Calculated properties

According to hybrid DFT (HSE06), the (101) surface of Ba2PtO3 (Immm) (ending in Ba over O, from the bulk band edges) (remark: The ionisation energy lies outside the usual range, so it may be wrong) has an electron affinity of 0.7 eV.
At the hybrid DFT (HSE06) level, the (0001) surface of RbMg(CO3)F (P-62m) (ending in MgCO3 over RbF, from the bulk band edges) shows an electron affinity of 0.4 eV.
At the hybrid DFT (HSE06) level, Mg6 S5 Se1(111) (C2/m, #12) (outermost layer Mg2S2, subsurface Mg2SeS, from the bulk band edges) shows an electron affinity of 2.4 eV.
According to DFT (r2SCAN), O5 Ru1 Sr2(101) (Pnma, #62) (outermost layer 2 O, subsurface Sr, O and Sr2RuO3, from the bulk band edges) has an electron affinity of 4.0 eV.
At the DFT (r2SCAN) level, the (110) surface of Gd2MoO6 (C2/c) (ending in O over O, O, Mo, 2 O, Gd and O, from the bulk band edges) shows an electron affinity of 5.5 eV.
According to DFT (r2SCAN), Au1 Pb4 Rb3(010) (Pmmn, #59) (outermost layer half a layer of Rb, subsurface Pb, from the bulk band edges) (remark: The ionisation energy lies outside the usual range, so it may be wrong) has an electron affinity of 0.9 eV.
According to DFT (r2SCAN), the (01-12) surface of Hf2Ru3Sb2 (R3m) (ending in Ru over 2 Hf, from the bulk band edges) has an electron affinity of 3.1 eV.
According to hybrid DFT (HSE06), the (001) surface of Sr2MnWO6 (P21/c) (ending in half a plane of Sr over O, from the bulk band edges) has an electron affinity of 0.6 eV.
At the hybrid DFT (HSE06) level, the (11-20) surface of wurtzite CdTe (P63mc) (ending in CdTe over CdTe, from the bulk band edges) shows an electron affinity of 4.1 eV. As measured, CdTe (F-43m) has an electron affinity of 4.28 eV (p-type).
According to r²SCAN+rVV10, the (110) surface of Cu2Al2Te3S (C2) (ending in Cu over Te, from the bulk band edges) has an electron affinity of 3.5 eV.
According to hybrid DFT (HSE06), β-SeO2(010) (outermost layer O, subsurface SeO, from the bulk band edges) has an electron affinity of 4.2 eV.
At the hybrid DFT (HSE06) level, the (101) surface of SrMgSbF (P4/nmm) (ending in Sr over MgF, from the bulk band edges) shows an electron affinity of 1.7 eV.
At the hybrid DFT (HSE06) level, P3 Ru1(001) (P-1, #2) (outermost layer P, subsurface Ru, from the bulk band edges) shows an electron affinity of 4.0 eV.
At the DFT (r2SCAN) level, the (21-1) surface of Y7ScO12 (C2/c) (ending in 3 O over 2 O, from the bulk band edges) shows an electron affinity of 1.6 eV.
At the DFT (r2SCAN) level, Al1 Cr5 Se8(111) (F-43m, #216) (outermost layer Cr, subsurface 4 Se, from the bulk band edges) shows an electron affinity of 5.9 eV.
According to DFT (r2SCAN), Sr2MgGe2O7 melilite(001) (outermost layer 2 Sr, subsurface 2 O, from the bulk band edges) has an electron affinity of -0.6 eV.